Computed values

Mg2Pd3Ag3 (Pmmm) was studied in r2SCAN meta-GGA, where its CIE 1976 lightness equals 83, its CIELAB red-green coordinate a* equals 0.00, its CIELAB b* equals 5 and its CIELAB chroma C* equals 5.

monoclinic IrPtSb4 (P21/c, monoclinic) was studied in r2SCAN meta-GGA, where its CIE 1976 lightness equals 78, its CIELAB red-green coordinate a* equals -2, its CIELAB b* equals -2 and its CIELAB chroma C* equals 3.